Calculated properties

- Nb4C2PS in P-6m2: DFT (PBE) DOS near E_F (about ±0.2 eV) 0.426 states/eV per atom
- GeSi3C6 in R3m, at 4 GPa: GFN1-xTB (tight binding) DOS near E_F (about ±0.2 eV) 0.164 states/eV per atom
- ordered Cd0.5Hg0.5Te in P3m1: r2SCAN meta-GGA mean atomic volume 35.5 Å3/atom
- ScPb2BiO6 in Amm2: DFT (PBEsol) min. optical phonon freq. at Γ (imag. as negative) -59.75 cm^-1